* SnGeO4 in #65: CHGNet 0.3.0 (machine-learned potential) lowest optical phonon at the zone centre (negative if imaginary) 97.49 cm⁻¹
* In2AlP3 in #156: MACE-MPA-0 (machine-learned potential) bulk modulus 77 GPa